First-principles data

| Formula | Space group | Theory | Remark | Excess enthalpy over a mechanical mixture of Fm-3m Ag2B and Fm-3m Ag2C [meV/atom] |
|---|---|---|---|---|
| Ag8BC3 | Pm-3m | PET-OMAD-S (machine-learned potential) | doubtful: the cell and its end members may not have kept one structure | -8.263 |